First-principles data

cyclic CCCH2CH2CCCH2CH adsorbed on the Ru(0001) surface | rev-vdW-DF2 | shortest C-Ru distance (adsorbate C, surface Ru): 2.01 Å | maximum C–C bond distance in the adsorbate: 1.56 Å